r2SCAN+rVV10 run on Ba2MgAg3Bi4 (P-4m2) finished: colour CIELAB (L*) = 73, colour CIELAB (a*) = 2, colour CIELAB (b*) = -4, colour CIELAB (C*) = 5
r2SCAN + spin-orbit coupling run on Li2LaYTe4 (P2/m) finished: valence split off energy = 0.85 eV, valence spin splitting = 0.00 meV, valence spin splitting coefficient α = 0.00 eV Å, conduction spin splitting = 0.00 meV, conduction spin splitting coefficient α = 0.00 eV Å
r2SCAN meta-GGA run on Ag8In (I4/mmm) finished: elastic constant (C11) = 151 GPa, elastic constant (C12) = 59.5 GPa, elastic constant (C13) = 87.0 GPa, elastic constant (C33) = 121 GPa, elastic constant (C44) = 41.0 GPa, elastic constant (C66) = 12.2 GPa
r2SCAN meta-GGA run on Ti3NiIr2InAl2 (Amm2) finished: states at Fermi level with spin-orbit coupling = 0.20 per eV per atom